First-principles data

According to optB86b-vdW, N2S3O in Cc has a mass per unit volume of 2.12 g/cm3 and an E_hull (compound itself excluded from the hull) of 368 meV per atom.
At the r2SCAN level, cubic Ni2MnMg3 in Fd-3m, no. 227 shows a mass per unit volume of 4.33 g/cm3, an E_hull (compound itself excluded from the hull) of -11 meV per atom, a cohesive energy (E_coh) of 3.11 eV per atom and a DOS at the Fermi level of 0.55 per eV per atom.
According to r2SCAN+rVV10, wolframite-type indium orthotantalate has a mass per unit volume of 8.31 g/cm3, an E_hull (compound itself excluded from the hull) of -62 meV per atom and a cohesive energy (E_coh) of 6.41 eV per atom.
At the r2SCAN level, monoclinic BiErSr2O6 in P2_1/c, no. 14 shows a mass per unit volume of 7.34 g/cm3 and an E_hull (compound itself excluded from the hull) of -52 meV per atom.
According to r2SCAN, orthorhombic Mo3Ti in Immm, no. 71 has a mass per unit volume of 8.92 g/cm3, an E_hull (compound itself excluded from the hull) of 7 meV per atom, a cohesive energy (E_coh) of 5.51 eV per atom and a DOS at the Fermi level of 0.63 per eV per atom.
According to r2SCAN, tetragonal WZr4N4 in I4/m, no. 87 has a mass per unit volume of 8.82 g/cm3, an E_hull (compound itself excluded from the hull) of 206 meV per atom, a cohesive energy (E_coh) of 7.07 eV per atom and a DOS at the Fermi level of 0.18 per eV per atom.
According to r2SCAN+rVV10, orthorhombic Pr7Li8Ge10 in Cmmm, no. 65 has a mass per unit volume of 5.68 g/cm3, an E_hull (compound itself excluded from the hull) of -1 meV per atom and a DOS at the Fermi level of 0.14 per eV per atom.
According to r2SCAN, MgCdSn2As4 in I-4 has a mass per unit volume of 5.00 g/cm3, an E_hull (compound itself excluded from the hull) of 0 meV per atom and a cohesive energy (E_coh) of 2.91 eV per atom.
At the r2SCAN+rVV10 level, Bi3InO7 in C2221 shows a mass per unit volume of 9.02 g/cm3, an E_hull (compound itself excluded from the hull) of 80 meV per atom and a cohesive energy (E_coh) of 4.06 eV per atom.
At the r2SCAN+rVV10 level, tetragonal Zn2PdMg in I4/mmm, no. 139 shows a mass per unit volume of 7.44 g/cm3, an E_hull (compound itself excluded from the hull) of 18 meV per atom, a cohesive energy (E_coh) of 2.84 eV per atom and a DOS at the Fermi level of 0.20 per eV per atom.
At the r2SCAN level, monoclinic In3Ba3N5 in C2/c, no. 15 shows a mass per unit volume of 6.18 g/cm3, an E_hull (compound itself excluded from the hull) of 209 meV per atom and a cohesive energy (E_coh) of 3.77 eV per atom.
At the r2SCAN+U level, orthorhombic Tc2Co2MgO8 in Imm2, no. 44 shows a mass per unit volume of 5.49 g/cm3 and an E_hull (compound itself excluded from the hull) of 122 meV per atom.
At the r2SCAN level, orthorhombic Zn2Pd2Ba in Fddd, no. 70 shows a mass per unit volume of 7.13 g/cm3, an E_hull (compound itself excluded from the hull) of 34 meV per atom, a cohesive energy (E_coh) of 3.19 eV per atom and a DOS at the Fermi level of 0.39 per eV per atom.
At the r2SCAN level, triclinic TiGe4O10 in P-1, no. 2 shows a mass per unit volume of 5.79 g/cm3, an E_hull (compound itself excluded from the hull) of 22 meV per atom and a cohesive energy (E_coh) of 5.34 eV per atom.
At the r2SCAN level, Fe5B6 in Cmmm shows a mass per unit volume of 6.60 g/cm3, an E_hull (compound itself excluded from the hull) of 54 meV per atom, a cohesive energy (E_coh) of 5.68 eV per atom and a DOS at the Fermi level of 0.47 per eV per atom.
At the PBEsol level, hexagonal Sn4Pd6Sr in P-6m2, no. 187 shows a mass per unit volume of 9.46 g/cm3, an E_hull (compound itself excluded from the hull) of 7 meV per atom and a DOS at the Fermi level of 0.36 per eV per atom.
At the rev-vdW-DF2 level, hexagonal LiN2 in P6_3/mmc, no. 194 shows a mass per unit volume of 2.00 g/cm3, an E_hull (compound itself excluded from the hull) of -42 meV per atom and a DOS at the Fermi level of 0.30 per eV per atom.
According to r2SCAN+rVV10, rhombohedral SnLiF3 in R3m, no. 160 has a mass per unit volume of 4.70 g/cm3, an E_hull (compound itself excluded from the hull) of 15 meV per atom and a cohesive energy (E_coh) of 4.28 eV per atom.
According to r2SCAN, tetragonal TlTh2 in I4/mcm, no. 140 has a mass per unit volume of 11.84 g/cm3, an E_hull (compound itself excluded from the hull) of 3 meV per atom, a cohesive energy (E_coh) of 4.82 eV per atom and a DOS at the Fermi level of 0.84 per eV per atom.
At the r2SCAN level, HfCu4Be in R3m shows a mass per unit volume of 9.86 g/cm3, an E_hull (compound itself excluded from the hull) of -10 meV per atom, a cohesive energy (E_coh) of 4.47 eV per atom and a DOS at the Fermi level of 0.07 per eV per atom.
At the r2SCAN level, orthorhombic Mg2SrO3 in Cmc2_1, no. 36 (NM calculation) shows a mass per unit volume of 3.58 g/cm3 and a cohesive energy (E_coh) of 5.14 eV per atom.
According to r2SCAN, AcIn5 in P6/mmm has a mass per unit volume of 7.97 g/cm3, an E_hull (compound itself excluded from the hull) of 24 meV per atom, a cohesive energy (E_coh) of 2.96 eV per atom and a DOS at the Fermi level of 0.34 per eV per atom.
According to r2SCAN, Al2SiTe in I-42d has a mass per unit volume of 3.30 g/cm3, an E_hull (compound itself excluded from the hull) of 36 meV per atom and a cohesive energy (E_coh) of 3.73 eV per atom.
According to r2SCAN, trigonal GaSiO3 in P-31m, no. 162 has a mass per unit volume of 4.24 g/cm3, an E_hull (compound itself excluded from the hull) of 59 meV per atom and a cohesive energy (E_coh) of 5.67 eV per atom.